Calculated properties

Within r2SCAN+rVV10, Fd-3m NdMg2(110) on F-43m BeS(110) (remark: this method failed a lab check: work of separation) is found to have a work of separation of 1.07 J/m².
cubic LaMg<sub>2</sub> (111) with an orthorhombic Nb<sub>3</sub>B<sub>4</sub> (001) overlayer was studied in r2SCAN+rVV10, where its work of separation equals 2.75 J/m², its shortest distance across equals 2.81 Å and its contact potential equals 1.14 eV.
orthorhombic HfSi (110) with a cubic ZrMo<sub>2</sub> (110) overlayer was studied in r2SCAN+rVV10, where its work of separation equals 4.82 J/m², its shortest distance across equals 2.48 Å and its contact potential equals -0.15 eV.
cubic AgCl (100) with an orthorhombic CaH<sub>2</sub> (011) overlayer was studied in r2SCAN+rVV10, where its work of separation equals 1.03 J/m², its shortest distance across equals 1.71 Å and its interface dipole equals -0.73 eV.
Within r2SCAN+rVV10, rutile RuO<sub>2</sub> (110) with a cubic CoSi (100) overlayer is found to have a work of separation of 2.56 J/m², a shortest distance across of 1.72 Å and a contact potential of -0.88 eV.
Within r2SCAN+rVV10, MAX-phase Ti<sub>2</sub>AlN (0001) with a hexagonal TaB<sub>2</sub> (10-11) overlayer is found to have a work of separation of 5.02 J/m², a shortest distance across of 2.26 Å and a contact potential of -0.38 eV.
Within r2SCAN+rVV10, hexagonal WS<sub>2</sub> (0001) with a scheelite-type CaZnF<sub>4</sub> (101) overlayer is found to have a work of separation of 0.32 J/m², a shortest distance across of 2.75 Å and an interface dipole of 0.31 eV.
Within r2SCAN+rVV10, cubic C (100) with a monoclinic Cs<sub>2</sub>PaF<sub>7</sub> (001) overlayer is found to have a work of separation of 0.31 J/m², a shortest distance across of 2.63 Å and an interface dipole of -0.52 eV.
TiN (001) on top of KTaO<sub>3</sub> (110) was studied in r2SCAN+rVV10 (remark: this method failed a lab check: a work of adhesion's change between two substrates), where its work of separation equals 0.93 J/m², its work of adhesion (at most twice the metal's surface energy) equals 0.93 J/m² and its contact angle equals 119 degrees.
Within r2SCAN+rVV10, tetragonal CuAl<sub>2</sub> (211) with a cubic Ir<sub>3</sub>Ge<sub>7</sub> (110) overlayer is found to have a work of separation of 2.78 J/m², a shortest distance across of 2.41 Å and a contact potential of 0.56 eV.
tetragonal TiSb<sub>2</sub> (112) with a fcc Pd (111) overlayer was studied in r2SCAN+rVV10, where its work of separation equals 3.16 J/m², its shortest distance across equals 2.53 Å and its contact potential equals 0.83 eV.
Within r2SCAN+rVV10, orthorhombic InGaN<sub>2</sub> (010) [wurtzite (10-10)] with a cubic BP (111)B overlayer is found to have a work of separation of 2.86 J/m², a shortest distance across of 1.36 Å and an interface dipole of 0.69 eV.